First-principles data

[r2SCAN] a-InGaZnO (In:Ga:Zn = 2:1:3), Zn atom (neighbours O at 1.99, 2.05 and 2.06 Å; H at 1.60 Å; nearest metal Zn at 2.70 Å; 1.6 Å from the defect) at an O vacancy holding two H (charge 0; as two H on metals; the missing O was bonded to 2 In and 2 Zn; nearest metals In at 2.2 Å, In at 2.2 Å, Zn at 2.4 Å, Zn at 3.1 Å and Zn at 3.1 Å) (remark: not checked against measurements; a learned potential made the glass; with the core hole its sign may differ): ΔEB(Zn 1s, initial state) with respect to the pristine-film Zn average = 0.53 eV, initial-state Zn 1s core-level shift (CLS) from the same atom's binding energy in the pristine structure = 0.21 eV
[r2SCAN] a-InGaZnO (In:Ga:Zn = 1:3:6), Zn atom (bonded to 4 O and 1 H; to 4 O without the defect; 1.75 Å from the defect) at an O vacancy with one H 4.2 Å away (charge -1; as H on metal; the missing O was bonded to 1 Ga and 3 Zn; the metals nearest to the vacant site are Zn at 1.4 Å, Zn at 1.4 Å, Zn at 1.6 Å, Zn at 3.4 Å and Zn at 3.4 Å) (remark: not checked against measurements; a learned potential made the glass; metals trap two of the electrons, and in HSE06 such forms are almost never as stable as charge +1; without the cell's charged background, about 0.2 eV higher per unit of positive charge; with the core hole its sign may differ): ΔEB(Zn 1s, initial state) with respect to the pristine-film Zn average = -0.41 eV, initial-state Zn 1s core-level shift (CLS) from the same atom's binding energy in the pristine structure = -0.19 eV
[r2SCAN] indium zinc oxide (amorphous, 1 In per 1 Zn), Zn atom (neighbours O at 1.89, 1.93, 1.99 and 2.07 Å; nearest metal Zn at 2.82 Å; 2.58 Å from the defect) at interstitial H (charge +1; as a hydroxyl; nearest metals Zn at 2.3 Å, Zn at 2.3 Å, Zn at 2.6 Å, Zn at 2.9 Å and In at 3.0 Å) (remark: not checked against measurements; a learned potential made the glass; without the cell's charged background, about 0.2 eV higher per unit of positive charge; with the core hole its sign may differ): ΔEB(Zn 1s, initial state) with respect to the pristine-film Zn average = 0.18 eV, initial-state Zn 1s core-level shift (CLS) from the same atom's binding energy in the pristine structure = 0.24 eV
[r2SCAN] gallium zinc oxide (amorphous, 2 Ga per 1 Zn), Zn atom (with a share of the trapped electrons; neighbours O at 1.99 and 2.04 Å; nearest metal Zn at 2.38 Å; 2.75 Å from the defect) at interstitial H (charge -1; as a hydroxyl; nearest metals Ga at 2.4 Å, Zn at 2.6 Å, Zn at 2.7 Å, Zn at 3.1 Å and Ga at 3.2 Å) (remark: not checked against measurements; a learned potential made the glass; metals trap two of the electrons; without the cell's charged background, about 0.2 eV higher per unit of positive charge; with the core hole its sign may differ): ΔEB(Zn 1s, initial state) with respect to the pristine-film Zn average = 0.79 eV, initial-state Zn 1s core-level shift (CLS) from the same atom's binding energy in the pristine structure = 0.65 eV
[r2SCAN] gallium zinc oxide (amorphous, 1 Ga per 1 Zn), Zn atom (bonded to 4 O; 3.43 Å from the defect) at interstitial H (charge -1; as H on metal; nearest metals Ga at 1.6 Å, Ga at 2.5 Å, Zn at 2.7 Å, Ga at 2.8 Å and Zn at 3.0 Å) (remark: not checked against measurements; a learned potential made the glass; usually not the lowest form at this charge; includes a lasting rearrangement of the glass; without the cell's charged background, about 0.2 eV higher per unit of positive charge; with the core hole its sign may differ): ΔEB(Zn 1s, initial state) with respect to the pristine-film Zn average = -0.36 eV, initial-state Zn 1s core-level shift (CLS) from the same atom's binding energy in the pristine structure = -0.03 eV
[r2SCAN] amorphous Ga-Zn oxide (Ga:Zn = 1:2), Zn atom (bonded to 4 O; 3.46 Å from the defect) at interstitial H (charge +1; as a hydroxyl; nearest metals Zn at 2.3 Å, Zn at 2.4 Å, Ga at 2.5 Å, Zn at 2.5 Å and Zn at 2.5 Å) (remark: not checked against measurements; a learned potential made the glass; without the cell's charged background, about 0.2 eV higher per unit of positive charge; with the core hole its sign may differ): ΔEB(Zn 1s, initial state) with respect to the pristine-film Zn average = 0.42 eV, initial-state Zn 1s core-level shift (CLS) from the same atom's binding energy in the pristine structure = 0.12 eV
[r2SCAN] a-InGaZnO (In:Ga:Zn = 1:1:2), Zn atom (bonded to 4 O; 3.51 Å from the defect) at an O vacancy (charge 0; the missing O was bonded to 1 Ga and 3 Zn; nearest metals Ga at 1.4 Å, Zn at 1.7 Å, Zn at 1.7 Å, Zn at 2.3 Å and Zn at 3.3 Å) (remark: not checked against measurements; a learned potential made the glass; with the core hole its sign may differ): ΔEB(Zn 1s, initial state) with respect to the pristine-film Zn average = -0.17 eV, initial-state Zn 1s core-level shift (CLS) from the same atom's binding energy in the pristine structure = -0.05 eV
[r2SCAN] amorphous InGaZnO4, Zn atom (with a share of the trapped electrons; neighbours O at 1.95 and 1.97 Å; H at 1.61 Å; nearest metal In at 2.63 Å; 1.61 Å from the defect) at an O vacancy holding one H (charge -1; as H on metal; the missing O was bonded to 2 In and 2 Zn; nearest metals Zn at 1.8 Å, Zn at 2.0 Å, In at 2.1 Å, In at 2.6 Å and Zn at 3.8 Å) (remark: not checked against measurements; a learned potential made the glass; it may ionize in a larger cell; metals trap two of the electrons, and in HSE06 such forms are almost never as stable as charge +1; without the cell's charged background, about 0.2 eV higher per unit of positive charge; with the core hole its sign may differ): ΔEB(Zn 1s, initial state) with respect to the pristine-film Zn average = 0.88 eV, initial-state Zn 1s core-level shift (CLS) from the same atom's binding energy in the pristine structure = 0.95 eV
[r2SCAN] gallium zinc oxide (amorphous, 1 Ga per 5 Zn), Zn atom (bonded to 3 O; to 4 O without the defect; 2.38 Å from the defect) at an O vacancy holding one H (charge +1; as H on metal; the missing O was bonded to 1 Ga and 3 Zn; nearest metals Zn at 1.9 Å, Ga at 2.0 Å, Zn at 2.0 Å, Zn at 2.4 Å and Zn at 3.1 Å) (remark: not checked against measurements; a learned potential made the glass; without the cell's charged background, about 0.2 eV higher per unit of positive charge; with the core hole its sign may differ): ΔEB(Zn 1s, initial state) with respect to the pristine-film Zn average = 1.05 eV, initial-state Zn 1s core-level shift (CLS) from the same atom's binding energy in the pristine structure = 0.44 eV
[r2SCAN] indium zinc oxide (amorphous, 2 In per 1 Zn), Zn atom (bonded to 4 O; 3.48 Å from the defect) at an O vacancy (charge +2; the missing O was bonded to 4 In; nearest metals In at 2.4 Å, In at 2.5 Å, In at 2.5 Å, In at 2.7 Å and Zn at 3.5 Å) (remark: not checked against measurements; a learned potential made the glass; without the cell's charged background, about 0.2 eV higher per unit of positive charge; with the core hole its sign may differ): ΔEB(Zn 1s, initial state) with respect to the pristine-film Zn average = 0.05 eV, initial-state Zn 1s core-level shift (CLS) from the same atom's binding energy in the pristine structure = 0.09 eV
[r2SCAN] amorphous In-Zn oxide (In:Zn = 1:5), Zn atom (bonded to 5 O; 3.39 Å from the defect) at interstitial H (charge -1; as H on metal; nearest metals Zn at 1.7 Å, Zn at 1.7 Å, Zn at 2.9 Å, Zn at 3.1 Å and Zn at 3.2 Å) (remark: not checked against measurements; a learned potential made the glass; usually not the lowest form at this charge; without the cell's charged background, about 0.2 eV higher per unit of positive charge; with the core hole its sign may differ): ΔEB(Zn 1s, initial state) with respect to the pristine-film Zn average = 0.08 eV, initial-state Zn 1s core-level shift (CLS) from the same atom's binding energy in the pristine structure = -0.23 eV
[r2SCAN] a-InGaZnO (In:Ga:Zn = 1:1:4), Zn atom (with a share of the trapped electrons; neighbours O at 1.98, 1.98 and 2.16 Å; nearest metal Zn at 2.51 Å; 1.51 Å from the defect) at an O vacancy (charge 0; the missing O was bonded to 1 In and 3 Zn; nearest metals Zn at 1.5 Å, Zn at 1.6 Å, Zn at 1.6 Å, In at 2.4 Å and Zn at 3.6 Å) (remark: not checked against measurements; a learned potential made the glass; with the core hole its sign may differ): ΔEB(Zn 1s, initial state) with respect to the pristine-film Zn average = 1.16 eV, initial-state Zn 1s core-level shift (CLS) from the same atom's binding energy in the pristine structure = 0.97 eV